Simulation summary

Crystal & Space group & Functional & Remark & Energy of mixing from Ag2Al2STe3 and Au2Al2STe3 in the P1 structure [meV/atom] \\
\hline
triclinic Ag3 Al4 Au1 S2 Te6 & P1, no. 1 & HSE12 & doubtful: it includes the strain energy of another functional's geometry & 2.721 \\